{"formula": "WPt", "sg": "Pmma", "xc": "hybrid DFT (HSE06)", "mean density of states in a window of roughly ±0.2 eV centred on E_F [states/eV per atom]": 0.394, "Fermi velocity averaged over the Fermi surface [10⁵ m/s]": 5.677, "Hill-averaged shear modulus G_H [GPa]": 172.7, "isotropic Young's modulus in the Voigt–Reuss–Hill (VRH) scheme [GPa]": 441.7, "Poisson's ratio ν_H in the Hill approximation": 0.279, "polycrystalline P-wave velocity [km s⁻¹]": 5.198}
{"formula": "HfSn2Se6", "sg": "R-3", "case": "P = 2 GPa", "xc": "r²SCAN+D3(BJ)", "remark": "without LO-TO splitting", "highest Γ-point phonon frequency [cm-1]": 244}